Re₂Ta in I4/mmm was studied in PET-OMat-S (machine-learned potential), where its lowest ω_opt(Γ) (< 0 if imaginary) equals 103.2 1/cm.